Computed values

| formula | symmetry | theory | result | experiment |
|---|---|---|---|---|
| LiRh(CO3)2 | R-3 | DFT-r2SCAN | distance to the next valence band 0.25 eV | - |
| orthorhombic perovskite BaPbO3 | - | DFT-r2SCAN | bulk over shear modulus 2.90; longitudinal sound speed 4.55 km/s; transverse sound speed 2.21 km/s; mean sound speed 2.49 km/s; Debye temperature 295 K; minimum lattice thermal conductivity 0.79 W/(m K) | BaPbO3 (phase not stated): Debye temperature = 166 K (oxygen-deficient, n-type) |
| AgAl2Te3I | Cm | r2SCAN+rVV10 | mean Bader basin volume (Ag) 25.1 Å³; mean Bader basin volume (Al) 8.4 Å³; mean Bader basin volume (Te) 46.4 Å³; mean Bader basin volume (I) 48.5 Å³ | - |
| BaYSi4 | Pbam | DFT-r2SCAN | formation energy -0.46 eV per atom | - |
| TiMoAs | P-62m | DFT-r2SCAN | volume 15.5 Å³ per atom | - |
| FeCo2 | I4/mmm | DFT-r2SCAN | site moments (Fe) 2.89 μB; site moments (Co) 1.89 μB | - |
| CrMnRh2 | P4/mmm | DFT-r2SCAN | electrons per atom (filled shells, Cr 3d) 4.9; band centre from the Fermi level (filled shells, Cr 3d) -2.05 eV; electrons per atom (filled shells, Mn 3d) 5.5; band centre from the Fermi level (filled shells, Mn 3d) -2.90 eV; electrons per atom (filled shells, Rh 4d) 8.3; band centre from the Fermi level (filled shells, Rh 4d) -2.77 eV | - |
| CoRuAsO6 | P-31c | r2SCAN+U shifted to the HSE06 gap | refractive index at 589 nm (across c) 3.34; refractive index at 589 nm (along c) 2.76 | - |
| NiHf2S4 | Fd-3m | DFT-r2SCAN | states at the Fermi level per eV per atom of its element (Ni 3d) 0.64; states at the Fermi level per eV per atom of its element (Hf 5d) 0.23; states at the Fermi level per eV per atom of its element (S 3p) 0.062 | - |
| ordered Nb3In0.5Al0.5 | Pm-3 | DFT-r2SCAN | wavelength (dip in reflectance) 490 nm; reflectance (dip in reflectance) 51 % | - |
| Ba2NiSbO6 | Fm-3m | r2SCAN+U | net magnetic moment 0.10 μB per atom | - |
| Na2Zn3SnAs4 | Cm | DFT-r2SCAN | band centre from the Fermi level (filled shells, As 4s) -10.91 eV; electrons per atom (filled shells, As 4p) 4.4; band centre from the Fermi level (filled shells, As 4p) -2.76 eV | - |
| Y2GaSi2 | Immm | DFT-r2SCAN | electrons per atom (filled shells, Si 3p) 2.9; band centre from the Fermi level (filled shells, Si 3p) -2.85 eV | - |
| BaCrF5 | C2/c | r2SCAN+U | electron mass (along c) 0.72 m_e; electron mass (along b) 38 m_e | - |
| Sc2Ru5GeB2 | P4/mbm | DFT-r2SCAN | mean interband ε2 from 800 to 2500 nm 35 | - |
| PdPt2Ga6 | P-3m1 | DFT-r2SCAN | wavelength (dip in reflectance) 430 nm; reflectance (dip in reflectance) 36 % | - |
| Hf2ZrIrAu2Ga3 | Amm2 | DFT-r2SCAN | permittivity at 633 nm (ε1) 5.4; permittivity at 633 nm (ε2) 18 | - |
| In5Ga2Sn | P-1 | DFT-r2SCAN | colour CIELAB (L*) 94; colour CIELAB (a*) -1; colour CIELAB (b*) -1; colour CIELAB (C*) 1 | - |
| HfAg2Zn3 | P4/mmm | DFT-r2SCAN | states at the Fermi level per eV per atom of its element (Hf 5d) 1.08; states at the Fermi level per eV per atom of its element (Ag 4d) 0.036; states at the Fermi level per eV per atom of its element (Zn 3d) 0.010 | - |
| Y2Ru3Al | P63/mmc | DFT-r2SCAN | resistivity times mean free path along worst axis 19.8 ×10⁻¹⁶ Ω m²; spin polarisation of current -10 % | - |
| RbSb(AsO4)2 | P-3 | DFT-r2SCAN | hole mass (in the ab plane) 6.4 m_e; hole mass (along c) 2.3 m_e | - |
| Sr3InO | C2/m | r2SCAN+rVV10 | mean Bader basin volume (Sr) 27.7 Å³; mean Bader basin volume (In) 64.4 Å³; mean Bader basin volume (O) 22.3 Å³ | - |
| YV6Sn4 | R-3m | DFT-r2SCAN | formation energy -0.26 eV per atom | - |
| CoCu3Ga6 | P3m1 | DFT-r2SCAN | mean Bader basin volume (Co) 12.9 Å³; mean Bader basin volume (Cu) 13.2 Å³; mean Bader basin volume (Ga) 15.2 Å³ | - |